compound & space group & case & functional & result \\
\hline
LaPdNi3B & P6/mmm, hexagonal & neutral palladium-on-lanthanum antisite defect (18-fold site), 36-atom supercell & r2SCAN & density of states within about 0.4 eV of the Fermi level 0.396 states/eV per atom \\
SrScAs & I4/mmm, tetragonal & substitutional sodium impurity at the strontium site, on 1 of 10 sublattice sites & PBEsol & density of states within about 0.4 eV of the Fermi level 1.011 states/eV per atom \\
Ca3Au4Sn & R-3m, rhombohedral & - & MS0 & density of states within about 0.4 eV of the Fermi level 0.376 states/eV per atom \\
CaZnSi & P6_3/mmc, hexagonal & - & MS0 & density of states within about 0.4 eV of the Fermi level 0.232 states/eV per atom \\
rutile-type tungsten(IV) oxide & - & - & r2SCAN+rVV10 & density of states within about 0.4 eV of the Fermi level 0.277 states/eV per atom \\
IrCo3Si2 & Pmc2_1, orthorhombic & - & HSE06 & density of states within about 0.4 eV of the Fermi level 0.214 states/eV per atom; spin polarisation near the Fermi level -5.55 %; largest spin moment on one atom 1.642 μB \\
Ca2Zn3Ga4Sn & C222, orthorhombic & substitutional indium impurity at the zinc site (8-fold site), on 1 of 9 sublattice sites & PBEsol & density of states within about 0.4 eV of the Fermi level 0.261 states/eV per atom \\
BaIr2In9 & P6/mmm, hexagonal & - & HSE06 & density of states within about 0.4 eV of the Fermi level 0.173 states/eV per atom \\
Pt7Cu5 & Pmm2, orthorhombic & neutral vacancy on the platinum sublattice (site 5 of 5), 36-atom supercell & LDA & density of states within about 0.4 eV of the Fermi level 0.782 states/eV per atom \\
CaRuCoSi2 & I-4m2, tetragonal & substitutional platinum impurity at the cobalt site, on 1 of 5 sublattice sites & r2SCAN & density of states within about 0.4 eV of the Fermi level 0.438 states/eV per atom \\
Sc2NbB6 & P6/mmm & - & r2SCAN+rVV10 & density of states within about 0.4 eV of the Fermi level 0.171 states/eV per atom \\
Si2CGe & Pmc21 & - & HSE06 & density of states within about 0.4 eV of the Fermi level 0.042 states/eV per atom \\